First-principles data

PBEsol on r2SCAN+rVV10 geometries run on free-standing (001) slab of monoclinic (P21/c) ZrO₂ with 6 cation layers, (2×1) surface supercell, unpassivated, 1 Mg_Zr + 1 V_O per 54 Å², dopants in the top cation layer (remark: the same calculation in r2SCAN+rVV10 missed its lab check; the doped film is only metastable with the dopants in the middle) finished: E_seg relative to the middle of the film (negative means favorable) = -1.253 eV per Mg